[r²SCAN+rVV10 on rescaled PBEsol geometries] Co in Fm-3m, adsorbed atomic F on the (111) surface, unreconstructed, with the B step (close-packed, with a triangular microfacet), on the vicinal (332) surface with terraces 11.3 Å wide, one F per 7.3 Å of step, with F in the terrace's middle, in an fcc hollow, bonded to 3 Co of the terrace: magnetic moment of F = 0.1 μB